DFT results

With SCAN, we obtain for SiSn (R-3m) a density of states within about 0.2 eV of the Fermi energy of 0.187 states/eV per atom and a ⟨vF⟩ of 4.547 10⁵ m/s.
With DFT (PBE), we obtain for Hf2S2SeTe (P3m1) a density of states within about 0.2 eV of the Fermi energy of 0.329 states/eV per atom.
Calculations on PdCu5 (C2/m) with PBE+SOC yield a density of states within about 0.2 eV of the Fermi energy of 0.314 states/eV per atom.
With DFT (PBE), we obtain for ZrMoS2 (Pmm2) a density of states within about 0.2 eV of the Fermi energy of 0.591 states/eV per atom and a ⟨vF⟩ of 4.006 10⁵ m/s.
With DFT (LDA), we obtain for trigonal Ta₂W (P3̄m1, #164) a density of states within about 0.2 eV of the Fermi energy of 0.934 states/eV per atom and a ⟨vF⟩ of 5.032 10⁵ m/s.
With DFT (PBE), we obtain for cubic lanthanum titanium trioxide a density of states within about 0.2 eV of the Fermi energy of 0.426 states/eV per atom.
Calculations on tetragonal InAuSe₂ (I4/mcm, #140) (on the lattice of TlInSe2) with LDA (VWN) (remark: doubtful) yield a density of states within about 0.2 eV of the Fermi energy of 0.270 states/eV per atom.
With DFT (r2SCAN), we obtain for orthorhombic RhIr (Pmmm, #47) (-1.5% uniaxial strain along [001], other dimensions held) a density of states within about 0.2 eV of the Fermi energy of 1.055 states/eV per atom, an elastic strain energy of 6.482 meV atom⁻¹ and a uniaxial stress (+ tensile, − compressive) of -9.954 GPa.
Calculations on PdHg2Zn (Pmm2) with DFT (PBE) yield a density of states within about 0.2 eV of the Fermi energy of 0.323 states/eV per atom and a ⟨vF⟩ of 9.232 10⁵ m/s.
With DFT (PBE), we obtain for Ti3HfCN3 (Amm2) a density of states within about 0.2 eV of the Fermi energy of 0.378 states/eV per atom.
With DFT (LDA), we obtain for rhombohedral ordered NiGe₀.₂₅Si₀.₇₅ (R3, #146) (-1.2% uniaxial strain along [1-100]) a density of states within about 0.2 eV of the Fermi energy of 0.331 states/eV per atom, an elastic strain energy of 0.794 meV atom⁻¹ and a uniaxial stress (+ tensile, − compressive) of -2.051 GPa.
With DFT (PBE), we obtain for cubic AlCu (Pm3̄m, #221) a density of states within about 0.2 eV of the Fermi energy of 0.354 states/eV per atom and a ⟨vF⟩ of 8.227 10⁵ m/s.
With DFT (PBE), we obtain for AuAgPdSn (P3m1) (on the lattice of AuCuPdSn) a density of states within about 0.2 eV of the Fermi energy of 0.410 states/eV per atom.
Calculations on trigonal NiCoAsI (P3m1, #156) with DFT (LDA) yield a density of states within about 0.2 eV of the Fermi energy of 0.863 states/eV per atom and a ⟨vF⟩ of 3.086 10⁵ m/s.
Calculations on TaVN2 (P3m1) (-3% biaxial strain in the (0001) plane, other dimensions held) with DFT (PBE) yield a density of states within about 0.2 eV of the Fermi energy of 0.350 states/eV per atom, a ⟨vF⟩ of 2.555 10⁵ m/s, an elastic strain energy of 34.21 meV atom⁻¹ and an average of the two in-plane principal stresses (tension taken as positive) of -16.18 GPa.
With WC, we obtain for monoclinic Co₂Ir (C2/m, #12) a density of states within about 0.2 eV of the Fermi energy of 1.452 states/eV per atom, a spin polarisation in the vicinity of the Fermi level of -23.07 % and a largest atomic spin magnetic moment of 1.663 Bohr magnetons.
Calculations on BaTaO3 (Pm-3m) (-1% biaxial strain in the (001) plane) with DFT (PBEsol) yield a density of states within about 0.2 eV of the Fermi energy of 0.224 states/eV per atom, an elastic strain energy of 3.966 meV atom⁻¹ and an average of the two in-plane principal stresses (tension taken as positive) of -4.523 GPa.
Calculations on Li3Ti2Zn3 (P4mm) (on the lattice of Li3Mn2Zn3) with DFT (PBE) yield a density of states within about 0.2 eV of the Fermi energy of 0.960 states/eV per atom, a spin polarisation in the vicinity of the Fermi level of -16.82 % and a largest atomic spin magnetic moment of 0.468 Bohr magnetons.
With DFT (LDA), we obtain for tetragonal PbInRh₂La (I4mm, #107) a density of states within about 0.2 eV of the Fermi energy of 0.597 states/eV per atom.
Calculations on orthorhombic Ni₄Pt₂PdMn (Pmm2, #25) with TPSS yield a density of states within about 0.2 eV of the Fermi energy of 1.202 states/eV per atom, a spin polarisation in the vicinity of the Fermi level of -41.93 % and a largest atomic spin magnetic moment of 3.514 Bohr magnetons.
With r2SCAN+rVV10, we obtain for Si5C4Ge (R3m) (remark: doubtful) a density of states within about 0.2 eV of the Fermi energy of 0.093 states/eV per atom.
With DFT (r2SCAN), we obtain for orthorhombic PbAu₂P₂ (Cmcm, #63) a density of states within about 0.2 eV of the Fermi energy of 0.310 states/eV per atom.
Calculations on tetragonal V₂CN (P4/mmm, #123) (-2.4% biaxial strain in the (110) plane, other dimensions held) with DFT (PBE) yield a density of states within about 0.2 eV of the Fermi energy of 0.624 states/eV per atom, a ⟨vF⟩ of 4.741 10⁵ m/s, an elastic strain energy of 27.30 meV atom⁻¹ and an average of the two in-plane principal stresses (tension taken as positive) of -21.96 GPa.
With DFT (r2SCAN), we obtain for Fe2CuNi5 (Pmmm) (+0.5% biaxial strain in the (001) plane) a density of states within about 0.2 eV of the Fermi energy of 0.542 states/eV per atom, a spin polarisation in the vicinity of the Fermi level of -49.94 % and a largest atomic spin magnetic moment of 3.229 Bohr magnetons.
With DFT (PBEsol), we obtain for Ru7Ir3 (P3m1) (+2.25% shear strain between [11-20] and [1-100]) a density of states within about 0.2 eV of the Fermi energy of 0.802 states/eV per atom, an elastic strain energy of 4.924 meV atom⁻¹ and a shear stress of 5.086 GPa.
With DFT (PBE), we obtain for orthorhombic Ta₂CSi (Pmmn, #59) (at 3 GPa) a density of states within about 0.2 eV of the Fermi energy of 0.526 states/eV per atom.
With DFT (PBE), we obtain for cubic yttrium trihydride (+2.4% biaxial strain in the (001) plane) a density of states within about 0.2 eV of the Fermi energy of 0.067 states/eV per atom.
With DFT (LDA), we obtain for tetragonal Mn₂SmSi₂ (I4/mmm, #139) (-3% biaxial strain in the (001) plane, other dimensions held) a density of states within about 0.2 eV of the Fermi energy of 2.340 states/eV per atom, a spin polarisation in the vicinity of the Fermi level of 81.01 % and a largest atomic spin magnetic moment of 5.359 Bohr magnetons.
Calculations on trigonal CdGe₂SiTe₅ (P3m1, #156) (-2.4% biaxial strain in the (0001) plane, other dimensions held) with r2SCAN+rVV10 yield a density of states within about 0.2 eV of the Fermi energy of 0.507 states/eV per atom.
With DFT (r2SCAN), we obtain for InAlNAs (P3m1) (on the lattice of InGaNAs) a density of states within about 0.2 eV of the Fermi energy of 0.091 states/eV per atom.
With DFT (PBE), we obtain for tetragonal Al₂NiRu (P4/mmm, #123) (+3% biaxial strain in the (001) plane, other dimensions held) a density of states within about 0.2 eV of the Fermi energy of 0.358 states/eV per atom, a ⟨vF⟩ of 5.198 10⁵ m/s, an elastic strain energy of 26.54 meV atom⁻¹ and an average of the two in-plane principal stresses (tension taken as positive) of 10.63 GPa.
Calculations on cubic Laves phase Pd₂Ca with DFT (PBEsol) yield a density of states within about 0.2 eV of the Fermi energy of 0.570 states/eV per atom, a polycrystalline shear modulus in the Voigt-Reuss-Hill approximation of 44.23 GPa, a Hill-averaged Young's modulus of 116.9 GPa, a C11 of 153.8 GPa, a C12 of 87.06 GPa and a C44 of 53.44 GPa.